{"compound": "Nb₃Au", "space_group": "Pm-3n, cubic", "system": "(110) in-plane biaxial strain of -0.5%", "method": "r2SCAN", "density of states within about 0.2 eV of the Fermi energy [states/eV per atom]": 1.395, "strain-induced change in total energy [meV atom⁻¹]": 0.664, "mean in-plane stress (negative in compression) [GPa]": -1.338}
{"compound": "Ba₅SrO₂Se₄", "space_group": "C2/m, monoclinic", "method": "HSE06", "heat of formation [eV per atom]": -2.27}